HSE06 gives a near-interface Si dangling bond with two C and one N back-bonds at nitrided SiO₂ on 4H-SiC(112̄0) (0.6 Å into the 4H-SiC from interface 1, total charge 0, reaction: Si• + H2O → Si-OH + H) (remark: one path at one site in one model; the bonds that change differ from those named; the reactants have a lower arrangement; not checked against measurements) a forward barrier of 0.88 eV and a reaction energy (final less initial state) of -0.02 eV.

HSE06 gives the nitrogen dangling bond with two Si back-bond neighbors near the interface between nitrided SiO<sub>2</sub> and Si(110) (0.3 Å into the amorphous SiO2 from interface 2, total charge 0, reaction: N-H → bare N + H on a nearby anion) (remark: one path at one site in one model; not checked against measurements) a forward barrier of 2.33 eV.

r²SCAN predicts that a regular Si-O bond near the interface of SiO2 on Si0.5Ge0.5(001) strained to Si (0.8 Å into the amorphous SiO2 from interface 1, total charge 0, reaction: Si-O + H2 → Si-H + H-O) (remark: one path at one site in one model; not checked against measurements) has a forward barrier of 3.06 eV, a reverse barrier of 0.69 eV and a reaction energy (final less initial state) of 2.37 eV.

RPBE predicts that a Si dangling bond (backed by two Si and one Ge, a model of the Pb1 centre) near the interface of SiO<sub>2</sub> on Si<sub>0.75</sub>Ge<sub>0.25</sub>(001) pseudomorphic to Si (1.0 Å into the Si0.75Ge0.25 from interface 1, total charge 0, reaction: Si-H → bare Si + H on a nearby anion) (remark: one path at one site in one model; the same calculation in HSE06 missed its lab check) has a forward barrier of 2.59 eV, a reverse barrier of 0.34 eV and a reaction energy (final less initial state) of 2.25 eV.